First-principles data

At the DD-r2SCAN level, S on O's site in α-Al2O3 (space group R-3c) (net spin 1 μB at charge +3 and 0 μB at charge +2, in a metastable form at charge +2) (remark: it has rearranged away from the named sites; one charge is never the lowest (negative U); such values missed their lab check) shows a vertical emission energy for recombination of a conduction band electron with the defect in charge state +3 of 4.40 eV, an E_abs for electron photoemission to the conduction band from q = +2 (vertical) of 9.34 eV, a vertical emission energy for radiative capture of a hole by the defect in charge state +2 of 0.81 eV and a vertical photoionization energy for hole emission from charge state +3 of 5.75 eV.
According to r2SCAN, N on O's site in monoclinic HfO2 (space group P21/c) (on the O site with 3 Hf neighbours at a mean 2.08 Å, net spin 1 μB at charge 0 and 0 μB at charge -1, in a metastable form at charge -1) (remark: one charge is never the lowest (negative U); the host also self-traps holes; such energies were too low in their lab check) has a vertical emission energy for radiative capture of a hole by the defect in charge state -1 of 0.39 eV and a vertical photoionization energy for hole emission from charge state 0 of 2.51 eV.
At the r2SCAN level, the point defect N_Si in diamond cubic Si (space group Fd3̄m, cubic) (total magnetic moment 0 μB for q = +1 and 1 μB for q = 0) (remark: such energies were too low in their lab check) shows a vertical emission energy for recombination of a conduction band electron with the defect in charge state +1 of 0.34 eV and a vertical photoionization energy for hole emission from charge state +1 of 0.43 eV.
According to DD-r2SCAN, Os on Zr's site in monoclinic ZrO2 (space group P21/c) (net spin 1 μB at charge -3 and 0 μB at charge -4, in a metastable form at charge -3) (remark: one charge is never the lowest (negative U); the host also self-traps holes; such values missed their lab check) has a vertical emission energy for radiative capture of a hole by the defect in charge state -4 of 3.67 eV and a vertical photoionization energy for hole emission from charge state -3 of 5.51 eV.
According to DD-r2SCAN, the point defect Hg_Si in β-Si₃N₄ (total magnetic moment 2 μB for q = 0 and 1 μB for q = -1) (remark: such values missed their lab check) has a vertical emission energy for recombination of a conduction band electron with the defect in charge state 0 of 4.76 eV, an E_abs for electron photoemission to the conduction band from q = -1 (vertical) of 6.16 eV, a vertical emission energy for radiative capture of a hole by the defect in charge state -1 of 0.79 eV and a vertical photoionization energy for hole emission from charge state 0 of 2.19 eV.
According to DD-r2SCAN, a substitutional vanadium impurity at the In site in bixbyite In₂O₃ (space group Ia3̄, cubic) (In site type: 6 × O at mean 2.19 Å, spin polarization 0 μB at q = +2 and 1 μB at q = +1) (remark: such values missed their lab check) has a vertical emission energy for recombination of a conduction band electron with the defect in charge state +2 of 0.49 eV and an E_abs for electron photoemission to the conduction band from q = +1 (vertical) of 2.77 eV.
According to r2SCAN, interstitial vanadium in alpha-Ge (total magnetic moment 3 μB for q = +2 and 4 μB for q = +1) (remark: such energies were too low in their lab check) has a vertical emission energy for recombination of a conduction band electron with the defect in charge state +2 of 0.26 eV, an E_abs for electron photoemission to the conduction band from q = +1 (vertical) of 0.29 eV, a vertical emission energy for radiative capture of a hole by the defect in charge state +1 of 0.16 eV and a vertical photoionization energy for hole emission from charge state +2 of 0.18 eV.
According to HISS, the point defect Zn_Ga in monoclinic InGaZnO₄ (space group P2/m, monoclinic) (ordered cation arrangement, net magnetization 2 μB (q = +1), 1 μB (q = 0), local-minimum rather than ground-state structure for q = +1) (remark: such values missed their lab check) has a vertical emission energy for recombination of a conduction band electron with the defect in charge state +1 of 2.20 eV and a vertical photoionization energy for hole emission from charge state +1 of 1.85 eV.
At the DD-r2SCAN level, the point defect P_O in cubic MgO (space group Fm3̄m, cubic) (total magnetic moment 1 μB for q = +4 and 0 μB for q = +3) (remark: it has rearranged away from the named sites; one charge is never the lowest (negative U); an unsure charge correction; such values missed their lab check) shows a vertical emission energy for recombination of a conduction band electron with the defect in charge state +4 of 4.89 eV, an E_abs for electron photoemission to the conduction band from q = +3 (vertical) of 7.56 eV, a vertical emission energy for radiative capture of a hole by the defect in charge state +3 of 1.07 eV and a vertical photoionization energy for hole emission from charge state +4 of 3.74 eV.
At the r2SCAN level, the point defect V_N in sinoite (Si₂N₂O) (total magnetic moment 0 μB for q = +1 and 1 μB for q = 0) (remark: the same atoms are lower as another defect; such energies were too low in their lab check) shows a vertical emission energy for recombination of a conduction band electron with the defect in charge state +1 of 1.86 eV, an E_abs for electron photoemission to the conduction band from q = 0 (vertical) of 4.56 eV, a vertical emission energy for radiative capture of a hole by the defect in charge state 0 of 1.06 eV and a vertical photoionization energy for hole emission from charge state +1 of 3.77 eV.
At the DD-r2SCAN level, the point defect C_O in alpha-quartz SiO₂ (total magnetic moment 2 μB for q = 0 and 1 μB for q = -1) (remark: such values missed their lab check) shows a vertical emission energy for recombination of a conduction band electron with the defect in charge state 0 of 2.22 eV, an E_abs for electron photoemission to the conduction band from q = -1 (vertical) of 4.88 eV, a vertical emission energy for radiative capture of a hole by the defect in charge state -1 of 5.70 eV and a vertical photoionization energy for hole emission from charge state 0 of 8.36 eV.
According to r2SCAN, the point defect K_Ga in α-GaN (total magnetic moment 1 μB for q = +1 and 2 μB for q = 0) (remark: the spin is unsure; may be a broken-symmetry spin state; such energies were too low in their lab check) has a vertical emission energy for recombination of a conduction band electron with the defect in charge state +1 of 1.77 eV and a vertical photoionization energy for hole emission from charge state +1 of 0.60 eV.
At the HSE06 level, the point defect B_C in 4H-SiC (C_k site, net magnetic moment 1 μB when the charge is 0 and 0 μB when it is -1) (remark: such energies were too low in their lab check) shows a vertical emission energy for recombination of a conduction band electron with the defect in charge state 0 of 2.12 eV, an E_abs for electron photoemission to the conduction band from q = -1 (vertical) of 2.88 eV, a vertical emission energy for radiative capture of a hole by the defect in charge state -1 of 0.26 eV and a vertical photoionization energy for hole emission from charge state 0 of 1.02 eV.
At the HISS level, Nb on Si's site in zinc-blende SiGe (space group F-43m) (an ordered alloy, net spin 1 μB at charge 0 and 2 μB at charge -1) (remark: such values missed their lab check) shows a vertical emission energy for recombination of a conduction band electron with the defect in charge state 0 of 0.72 eV, an E_abs for electron photoemission to the conduction band from q = -1 (vertical) of 0.78 eV, a vertical emission energy for radiative capture of a hole by the defect in charge state -1 of 0.57 eV and a vertical photoionization energy for hole emission from charge state 0 of 0.63 eV.
At the r2SCAN level, V_Al–Be_Al in wurtzite AlN (total magnetic moment 2 μB for q = +2 and 1 μB for q = +1) (remark: the same atoms are lower as another defect; such energies were too low in their lab check) shows a vertical emission energy for recombination of a conduction band electron with the defect in charge state +2 of 4.08 eV and a vertical photoionization energy for hole emission from charge state +2 of 0.82 eV.